Simulation summary

Formula & Symmetry & Case & Functional & Remark & Result \\
\hline
CuRuCaSi2 & #119 & - & r2SCAN+SOC & - & E_f -0.55 eV/atom \\
AlGaInB2Sb5 & #8 & - & hybrid DFT (HSE06) & - & computed bandgap 0.43 eV \\
Cu2PdTi2 & #129 & (110) facet, 9.0 Å thick film & DFT (r2SCAN) & - & E_vac − E_F 4.49 eV \\
Ga3NAsSb & Imm2 & (100) surface, 11.2 Å film & MGGAC & - & E_vac − E_F 4.76 eV \\
Na2H4AlO4Cl & P4/nmm & neutral Cl vacancy, 48-atom cell, from the pure elements & PBEsol+D3(BJ) & doubtful: it includes the strain energy of another functional's geometry & formation enthalpy 4.50 eV \\
LaCr4Se8 & R-3m & neutral H interstitial, 26-atom cell & DFT (r2SCAN) & - & density of states within about 0.4 eV of the Fermi energy 0.222 states/eV per atom; spin polarization P close to the Fermi level 80.73 %; net spin magnetization integrated over the cell 23.04 Bohr magnetons; largest atomic spin magnetic moment 3.084 Bohr magnetons \\
AlY2CaO & #123 & neutral Y-on-Al antisite defect, 30-site supercell & DFT (r2SCAN) & - & density of states within about 0.4 eV of the Fermi energy 0.613 states/eV per atom \\
AlPd2Pt & #140 & (101) facet, 11.1 Å thick film & DFT (LDA) & - & density of states within about 0.2 eV of the Fermi energy 0.604 states/eV per atom \\
Al3Pt12Nb & #123 & neutral Pt-on-Al antisite defect (site 2 of 2), 32-site supercell & hybrid DFT (HSE06) & - & density of states within about 0.4 eV of the Fermi energy 0.455 states/eV per atom \\
α-molybdenum diboride & - & - & r2SCAN+SOC & - & density of states within about 0.4 eV of the Fermi energy 0.477 states/eV per atom \\
Zr5Zn & P4/mmm & - & PET-MAD-S 1.6 (machine-learned potential) & - & E_f -0.08 eV/atom \\
ZnCu2SiO4 & #12 & (010) facet, 7.0 Å thick film & HSE12 & - & computed minimum direct energy gap 2.799 eV \\
Ge2HfTiO6 & R3m & neutral O vacancy (site 1 of 2), 40-atom cell, from the pure elements & optB86b-vdW & doubtful: it includes the strain energy of another functional's geometry & formation enthalpy 5.30 eV \\
barium carbonate & #44 & N atom occupying an O lattice site (4-fold site), substitution level 1/18 & DFT (PBEsol) & - & net spin magnetization integrated over the cell 1 Bohr magnetons; largest atomic spin magnetic moment 0.518 Bohr magnetons \\
Nb4TiTaGe4 & #83 & - & DFT (PBEsol) & - & density of states within about 0.4 eV of the Fermi energy 0.519 states/eV per atom; enthalpy of mixing ΔH_mix from the P4/mbm end members TiNb2Ge2 and TaNb2Ge2 -3.045 meV per atom \\
IrZrHf2N & #63 & Sn atom occupying an Ir lattice site, substitution level 1/6 & OFR2 & - & density of states within about 0.4 eV of the Fermi energy 0.555 states/eV per atom \\